- m-hafnium(IV) oxide, H(i)–N(O) pair, O site, CN = 3 (Hf), d_avg = 2.08 Å, M = 1 μB (q = +3), 0 μB (q = +2), metastable at q = +2: r2SCAN (remark: one charge is never the lowest (negative U); it has rearranged away from the named sites; the pair isn't bound at some charges; such barriers missed their lab check, and real ones can be far lower) Eb,n (classical, CC diagram, q = +3 before capture) 2.22 eV